DFT results

We ran r2SCAN+rVV10 on a Cl atom (bonded to 3 Co of the surface) of the adsorbed product of the step HfCl4 → HfCl3* + Cl* on pristine cobalt (0001) substrate (adsorption density 1.19 nm⁻²) (remark: the product may have lower forms) and found that its shortest bond length Cl-Co (to the surface) is 2.31 Å, its longest bond length Cl-Co (to the surface) is 2.37 Å and its height above the adsorbate-free surface's top heavy atom is 1.9 Å.